Simulation summary

Formula	Symmetry	Case	Method	Result	measured
PdBi intermetallic	P63/mmc	-	PBEsol	computed band gap 0.00 eV	PdBi (orthorhombic, Cmc21): band gap = 0 eV (a metal, no gap)
InGaN2	R-3m	-2% biaxial strain in the (0001) plane	GFN1-xTB (tight binding)	mean atomic volume 12.3 A^3/atom	-